First-principles data

- bismuth nickel tin oxide (BiNi₂SnO₆) in R3, rhombohedral: r2SCAN+U DOS effective mass md* of the conduction band 0.61 m_0, NC (300 K) 1.2e+19 cm⁻³, energy separation to the next conduction band of the same spin 2.95 eV, mh* 11 m_0, mdh* 21 m_0, effective valence band density of states (300 K) 2.5e+21 cm⁻³
- Hf2Co2Ag in P4/mbm: r²SCAN hafnium electric field gradient (Vzz) 19.4 ×10²¹ V/m², EFG asymmetry parameter η at the Hf site 0.34, magnitude of CQ(Hf) 1579 MHz, highest zero-field quadrupole resonance frequency of the Hf nuclei 334 MHz, cobalt electric field gradient (Vzz) -3.00 ×10²¹ V/m², EFG asymmetry parameter η at the Co site 0.45
- platinum tin germanide (Pt₅SnGe) in P4/mmm, tetragonal: r²SCAN (remark: metallic, and in good metals electrons carry most of the heat) bulk-to-shear modulus ratio 2.95, longitudinal acoustic velocity 4.29 km s⁻¹, shear wave velocity 2.07 km s⁻¹, average sound velocity 2.33 km s⁻¹, Debye temperature (ΘD) 273 K, minimum lattice thermal conductivity 0.73 W/mK
- cesium scandium uranium selenide (Cs₂Sc₂USe₆) in C2/m, monoclinic: r2SCAN+rVV10 average partial charge on cesium by Bader partitioning 0.80 e, average partial charge on scandium by Bader partitioning 1.81 e, average partial charge on uranium by Bader partitioning 1.99 e, average partial charge on selenium by Bader partitioning -1.20 e
- barium palladium silicide (BaPd₃Si₂) in P6/mmm, hexagonal: r²SCAN Im ε_inter at ħω = 3 eV 6.2, Im ε_inter at ħω = 5 eV 6.1
- gadolinium zinc aluminum sulfide (Gd₃ZnAlS₇) in P6₃, hexagonal: r2SCAN shifted to the HSE06 gap real part of the refractive index at 589 nm with the electric field perpendicular to c 2.62, refractive index along the c axis at 589 nm 2.55
- La8PtCu2 in C2/m: r²SCAN hyperbolic spectral bandwidth Δ(ħω) 0.00 eV, average imaginary part of the interband relative permittivity (800–2500 nm) 52
- podlesnoite (BaCa₂(CO₃)₂F₂): r2SCAN shifted to the HSE06 gap real part of the refractive index for E ∥ a at 589 nm 1.67, refractive index along the b axis at 589 nm 1.53, refractive index along the c axis at 589 nm 1.66; vs observed: refractive index 1.612 (podlesnoite, at 589 nm, middle principal value)
- Mn4Fe2Ga3 in P-3m1: r²SCAN DOS(EF) 0.57 per eV per atom
- lutetium scandium palladium silicide (LuSc₂Pd₄Si₄) in Immm, orthorhombic: r²SCAN bare conduction-electron plasma energy Ep 3.14 eV, lowest principal unscreened plasma frequency 2.41 eV, lowest plasmon energy 17.10 eV, solar absorptance of an opaque sample 51 %, visible transmittance T_vis at a film thickness of 10 nm 25 %, hyperbolic spectral bandwidth Δ(ħω) 0.00 eV
- calcium uranium bromide (CaUBr₆) in C2/c, monoclinic: HSE06 calculated Eg^dir 3.07 eV
- ruthenium tin silicide (Ru₂SnSi) in P4/mmm, tetragonal: r²SCAN ruthenium electric field gradient (Vzz) 2.03 ×10²¹ V/m², EFG asymmetry parameter η at the Ru site 0.00, magnitude of CQ(Ru) 22.6 MHz, highest zero-field quadrupole resonance frequency of the Ru nuclei 6.79 MHz, tin electric field gradient (Vzz) -5.37 ×10²¹ V/m², EFG asymmetry parameter η at the Sn site 0.00
- La2Mn3CuGe4 in P-4m2: r²SCAN average Bader volume of La 22.2 Å3, average Bader volume of Mn 14.5 Å3, average Bader volume of Cu 15.2 Å3, average Bader volume of Ge 22.6 Å3
- potassium europium fluoride (KEu₄F₁₀) in I4/m, tetragonal: r²SCAN average partial charge on potassium by Bader partitioning 0.89 e, average partial charge on europium by Bader partitioning 1.87 e, average partial charge on fluorine by Bader partitioning -0.84 e
- Co-Ni-Cu compound CoNiCu₂ in R3m, rhombohedral: r²SCAN C11 336 GPa, C12 139 GPa, C13 102 GPa, C33 330 GPa, C44 55.0 GPa, C14 33.7 GPa
- manganese titanium sulfide (MnTi₅S₁₀) in P3̄m1, trigonal: r2SCAN+rVV10 magnetic moment per atom 0.19 μB/atom
- tau-phase U₂Co₂₁B₆: r²SCAN electron occupation of the 2p subshell per boron atom 2.9, centroid of the occupied B 2p PDOS (EF = 0) -4.64 eV
- cesium lead neptunium selenide (Cs₃Pb₂NpSe₆) in C2/m, monoclinic: r2SCAN+rVV10 lead electric field gradient (Vzz) -1.26 ×10²¹ V/m², EFG asymmetry parameter η at the Pb site 0.88
- LiCr3O8 in C2/m: HSE06 largest magnitude of the magnetisation integrated over one Cr-centred atomic sphere 2.38 μ_B
- ZrPt5Sb in P4/mmm: r²SCAN shortest Pt–Sb bond length 2.72 angstrom, smallest platinum–platinum separation d_min 2.83 angstrom, shortest Zr–Pt bond length 2.83 angstrom
- La-Mn-Zn compound LaMnZn₁₁ in C2/m, monoclinic: r²SCAN lanthanum electric field gradient (Vzz) 6.98 ×10²¹ V/m², EFG asymmetry parameter η at the La site 0.77, magnitude of CQ(La) 34.8 MHz, highest zero-field quadrupole resonance frequency of the La nuclei 6.98 MHz, manganese electric field gradient (Vzz) -1.68 ×10²¹ V/m², EFG asymmetry parameter η at the Mn site 0.16
- Ba3Ga2Al3 in P63/mmc: r²SCAN reflectance (λ = 450 nm) 52 %, reflectance (λ = 550 nm) 52 %, reflectance (λ = 633 nm) 52 %, reflectance (λ = 650 nm) 52 %
- Pd4Cu3In in I4/mmm: r²SCAN magnitude of CQ(In) 35.7 MHz, highest zero-field quadrupole resonance frequency of the In nuclei 5.95 MHz
- strontium copper silicide (SrCu₂Si₂) in I4/mmm, tetragonal: r²SCAN bare conduction-electron plasma energy Ep 5.82 eV, lowest principal unscreened plasma frequency 5.44 eV, lowest plasmon energy 14.39 eV, solar absorptance of an opaque sample 44 %, visible transmittance T_vis at a film thickness of 10 nm 43 %, hyperbolic spectral bandwidth Δ(ħω) 0.00 eV